DFT results

formula	space group	case	theory	remark	result	lab value
rhombohedral antimony triiodide	R-3, #148	tellurium substitutional on iodine (TeI), 1 in 24	r2SCAN+D3(BJ)	-	lattice constant a 7.438 Å; lattice constant c 20.70 Å; mean distance from the doped site to its 2 nearest neighbours 2.960 Å; change in volume per atom -0.823 %	-
GaNa3I4	I4/mmm, #139	-	DFT (r2SCAN)	-	formation energy -1.30 eV/atom	-
ZnAgPt2Sc4	R-3m, #166	(11-20) slab, 11.6 Å film	HISS	-	density of states within about 0.2 eV of the Fermi level 0.489 states/eV per atom	-
Cu2RhMg3	P-3m1, #164	(10-10) slab, 7.6 Å film	DFT (r2SCAN)	-	mean distance to the nearest neighbour 2.573 Å; distance between the film's outermost nuclei 6.371 Å; shortest distance between two atoms 2.530 Å	-
Co2Pd	P-62m	(10-10) surface, 3.9 Å film	DFT (r2SCAN)	-	work function 4.71 eV	-
W2MoGe3Si3	Fmm2	Al substituting for Si (next to 1 Ge, 4 Mo, 4 Si and 1 W), 1 in 12	DFT (r2SCAN)	-	substitution energy 0.00 eV	-
6H-zinc sulphide	-	tantalum substitutional on zinc (TaZn) (site 3 of 3), 1 in 18	rSCAN	doubtful: the moment doesn't fit the electron count, so bands are partly filled on this k-mesh	computed widest gap near the Fermi level 1.772 eV; computed gap between filled and empty levels 0.000 eV	undoped ZnS (6H, P63mc): band gap 3.84 eV
Al4Ni2RhIr	R-3m, #166	-	DFT (LDA)	doubtful: it includes the strain energy of another functional's geometry	formation energy -0.83 eV/atom	-